DFT results

| Compound | Case | Method | Remark | Result |
|---|---|---|---|---|
| amorphous multicomponent oxide with In, Ga and Zn cations in a mole ratio of 1:3:2 | O atom (bonded to 2 In and 1 Ga at 1.88 to 2.18 Å), pristine structure from quench run 3 | LAK on r²SCAN geometries | such values missed their lab check; a learned potential made the glass | nuclear quadrupole coupling constant C_Q of ¹⁷O 4.38 MHz |
| isolated neutral Cu–Ir atom pair | lowest-energy spin-unrestricted solution found | scalar-relativistic r²SCAN | - | number of unpaired electrons (nα − nβ) at r = 0.35 Å 0.00; number of unpaired electrons (nα − nβ) at r = 0.4 Å 0.00; number of unpaired electrons (nα − nβ) at r = 0.45 Å 0.00; number of unpaired electrons (nα − nβ) at r = 0.5 Å 0.00; number of unpaired electrons (nα − nβ) at r = 0.6 Å 0.00; number of unpaired electrons (nα − nβ) at r = 0.7 Å 0.00 |
| AlMe3 adsorbed on β-Si3N4(0001) with 6.0 NH2 and 6.0 NH per nm² | coverage 0.67 per nm², intact | RPA+rSE@PBEsol//r²SCAN+rVV10 | not checked against measurements; counts from the monomer, though the vapour can be largely dimers | adsorption energy, defined as E(adsorbate/surface) − E(surface) − E(free adsorbate) -1.40 eV |
| silicon (100)-(2×1) surface with one NH2 group and one hydrogen atom per dimer and the groups lined up on one side of the row | band of the symmetric N-H stretch of NH2 bonded to Si (3 modes per cell) at the reacting site before the step N-H* + SiMe3(NMe2) → N-SiMe3* + HNMe2, cell area 1.2 nm² | rev-vdW-DF2 | not checked against measurements | IR intensity per cell from the dynamic dipole normal to the surface 7.8 km/mol |
| bare (110) face of molybdenum | reaction [CH3O3S]* + MoO2Cl2 → Cl* + [CH3O3S]MoO2Cl* at a full inhibitor layer of methanesulfonic acid (bound by MeSO3H → CH3SO3* + ½ H2; 5.9 per nm²), 1.54 nm² supercell | r²SCAN+rVV10 | - | QTAIM charge of the reacting O atom at the transition state -1.38 e; QTAIM charge of the reacting Cl atom at the transition state -0.60 e |
| polar orthorhombic (Pca21) ZrO2 with Tm on 12.5% of the cation sites and compensating vacancies on 3.12% of the O sites | stress-free, one quasi-random Zr28Tm4O62 cell | LDA | not checked against measurements; the polar phase is strongly distorted | arithmetic mean of the Voigt and Reuss bulk moduli 220 GPa; Hill-averaged shear modulus 88 GPa |
| low quartz (SiO2) | interstitial silicon (Si_i), charge +1, spin 1/2, about C1 symmetry, nucleus: O with 2 Si at 1.61 to 1.63 Å, 1.61 Å from the atom with the most spin | PBEsol on HSE06 geometries | the state is in doubt | ¹⁷O A_iso -1.47 MHz; b(¹⁷O) in A∥ = a + 2b -12.2 MHz; ¹⁷O quadrupolar coupling constant CQ -3.99 MHz; spin density integrated over the atom's Voronoi cell 0.074 electrons |
| rearranged OH-terminated amorphous InGaZnO4 with 1.7 OH/nm² replaced by Cl | removal of one surface atom as ZnCl2(g), 1.16 nm² surface cell | HSE06//r²SCAN+rVV10 | not checked against measurements; an upper bound; one patch of a glass that a learned potential made | ΔE_removal at the most favorable site found, with any ligands drawn from the surface 3.66 eV |
| amorphous TeO2 with one added Cu atom | charge state 0, averaged over the lowest-energy site in each cell | r2SCAN | not checked against measurements; a learned potential made the glass | solution energy referenced to bulk Cu 0.93 eV; E_sol vs. isolated Cu atom -2.97 eV |
| Zn-doped anatase TiO2 with 1 Zn substituting for Ti and 1 oxygen vacancy per 8 formula units | lowest-energy arrangement identified, unstressed, Cm, a ≤ b in the ideal anatase setting | PBEsol | not checked against measurements; an anion lies between two sites, so this means little; includes local shifts around the defects | average polar displacement of Ti along a 0.000 Å; mean Ti polar displacement ⟨ub⟩ 0.021 Å; average c-axis polar displacement of titanium atoms 0.009 Å |
| wurtzite AlN with Zn on 16.7% of the cation sites and Ti on 16.7% of the cation sites | (0001) film at +3% biaxial strain, one quasi-random Al32Zn8Ti8N48 cell | r²SCAN+rVV10 | - | CN_eff(Al) 3.9; average bond length lav of Al 1.914 Å; CN_eff(Zn) 3.9; average bond length lav of Zn 2.052 Å; CN_eff(Ti) 3.9; average bond length lav of Ti 1.941 Å |
| bare (0001) face of ruthenium | reaction Ru(dmpd)2 → C14H21Ru* + H* (by C-H scission; Ru(dmpd)2 = bis(2,4-dimethylpentadienyl)ruthenium) at a full inhibitor layer of acetic acid (bound by AcOH → C2H3O2* + ½ H2; 7.6 per nm²), less one molecule per cell,, 1.57 nm² supercell, gas pressure 10 Pa | transition-state theory on rev-vdW-DF2//r²SCAN+rVV10 | not checked against measurements; a product has no bond to the surface, and might desorb; assumes that the H is carried off; with estimated vibrations | lg(r_net / s⁻¹) per site, competing pathways excluded, T = 150 °C -20.0; lg(r_net / s⁻¹) per site, competing pathways excluded, T = 250 °C -16.7; lg(r_net / s⁻¹) per site, competing pathways excluded, T = 350 °C -14.5 |